Simulation summary

## ordered ScTe0.5Se1.5 in P1
r2SCAN meta-GGA results
remark: doubtful: the gap is so narrow that the bands may be inverted
average electron effective mass: 0.47 m0

## CdAlAsSe in R3m
HSE06 hybrid DFT results
calculated E_gap: 2.0 eV